1. hexagonal La3Sb5Ti (P6_3/mcm, no. 193), substitutional Hf impurity at the Ti site (Hf_Ti), substituted fraction x = 1/4: r²SCAN+rVV10 (remark: doubtful) density of states within about 0.4 eV of the Fermi level 0.301 states/eV per atom